Computed values

When orthorhombic Sr2MgZrS5 (Cmc21, orthorhombic) is calculated with r²SCAN (remark: signs depend on the cell's orientation), the nonlinear optical coefficient d32 is 3.57 pm/V, the nonlinear optical coefficient d31 is -1.37 pm/V and the nonlinear optical coefficient d33 is 1.32 pm/V. When cubic Mg6Cu16Si7 (Fm-3m, cubic) is calculated with r²SCAN, the temperature coefficient of resistivity at room temperature is 0.38 % per K, the volume resistivity at 77 K is 1.5 μΩ cm, the resistivity of a 8 nm nanowire along the most favorable of the three axes at room temperature is 39 μΩ cm, the 300 K current-weighted mean free path of conduction electrons is 18 nm, the Drude scattering time τ at room temperature is 20 fs and the Wiedemann–Franz estimate of κe at room temperature is 63 W/(m·K). When hexagonal EuAuP (P63/mmc, hexagonal) is calculated with r²SCAN, the Au–P nearest-neighbor distance is 2.48 Å and the Eu–P nearest-neighbor distance is 3.23 Å. When orthorhombic Ca2ZnAsP (Cmc21, orthorhombic) is calculated with r²SCAN, the Zn–P nearest-neighbor distance is 2.42 Å, the Zn–As nearest-neighbor distance is 2.64 Å and the Ca–P nearest-neighbor distance is 2.82 Å.